Formula & Space group & Theory & Result \\
\hline
Ba4GeTeIBr & P2/m & r²SCAN & average distance d$_{avg}$ from I to the 6 nearest atoms 3.748 Å; average distance d$_{avg}$ from Br to the 6 nearest atoms 3.536 Å \\
orthorhombic K$_{4}$Cs$_{2}$I$_{5}$Br & Amm2 & r²SCAN & average distance d$_{avg}$ from I to the 6 nearest atoms 3.672 Å \\
orthorhombic K$_{4}$Cs$_{2}$IBr$_{5}$ & Cmmm & r²SCAN & average distance d$_{avg}$ from I to the 6 nearest atoms 3.556 Å \\